Simulation summary

DFT-LDA gives C1 Hf1 Pb1 Se1 (space group P3m1, No. 156) a cell volume per atom of 21.5 Å^3/atom.